Zr4N2O5 [I4cm], -2% biaxial strain in the (110) plane by r2SCAN -> E_strain 12.46 meV atom⁻¹, average of the two in-plane principal stresses (tension taken as positive) -8.536 GPa
Sc2SrS3O [Cmc21], +2.25% biaxial strain in the (001) plane by PBEsol -> E_strain 6.794 meV atom⁻¹, average of the two in-plane principal stresses (tension taken as positive) 2.512 GPa
USbAsO6, sheet, +1% biaxial strain in its plane by r2SCAN -> E_strain 1.150 meV atom⁻¹, mean normal membrane stress (tension positive) 0.645 N/m
CH3F2NOS [P-1], +2% biaxial strain in the (100) plane, other dimensions held by MACE-MPA-0+D3(BJ) (machine-learned potential) (remark: doubtful: it relaxed to a cell whose proportions differ from the given one's by over 8%) -> E_strain 0.839 meV atom⁻¹, average of the two in-plane principal stresses (tension taken as positive) 0.502 GPa
AgK5O2Se [P4/mmm], +2% uniaxial strain along [001], other dimensions held by PET-OMat-S+D3(BJ) (machine-learned potential) -> E_strain 2.090 meV atom⁻¹, tension-positive uniaxial stress 1.090 GPa
Cd2SSe [R-3m], +1.5% shear strain between [1-100] and [11-20] by r2SCAN -> E_strain 0.591 meV atom⁻¹, shear stress τ 0.534 GPa
Cu3Au-type SnPd3, -2% biaxial strain in the (001) plane by HSE06 -> E_strain 7.091 meV atom⁻¹, average of the two in-plane principal stresses (tension taken as positive) -4.934 GPa
Sn3Ge2 [Imm2], -1% uniaxial strain along [001] by GFN1-xTB (tight binding) -> E_strain 0.374 meV atom⁻¹, tension-positive uniaxial stress -0.378 GPa
wurtzite-stannite HgCu2GeS4, +2.25% biaxial strain in the (010) plane, other dimensions held by MACE-MPA-0 (machine-learned potential) -> E_strain 9.026 meV atom⁻¹, average of the two in-plane principal stresses (tension taken as positive) 2.991 GPa
CSi5 [C222], +3% biaxial strain in the (010) plane by PET-OMat-S (machine-learned potential) -> E_strain 14.91 meV atom⁻¹, average of the two in-plane principal stresses (tension taken as positive) 4.676 GPa
Hg5Se4Te [R3m], +1.5% biaxial strain in the (0001) plane by SOGGA11 -> E_strain 2.606 meV atom⁻¹, average of the two in-plane principal stresses (tension taken as positive) 0.932 GPa
Cs2GeClBr3 [Immm], -1% biaxial strain in the (001) plane by PET-OMAD-S (machine-learned potential) -> E_strain 1.079 meV atom⁻¹, average of the two in-plane principal stresses (tension taken as positive) -0.493 GPa